{"compound": "(0001) slab in vacuum with 7 cation layers cleaved from bulk wurtzite GaN (space group P6_3mc)", "system": "2×2 cell, 3 OH⁻ on the positive face and 3 H⁺ on the negative face, 1 Sc substituting Ga per 35 Å² cell, dopants in the middle layers", "method": "one-shot HSE06 on r2SCAN+rVV10 orbitals and geometries", "remark": "not checked against measurements", "solution energy (taking up rock-salt ScN and giving off wurtzite GaN) [eV per Sc]": 1.160}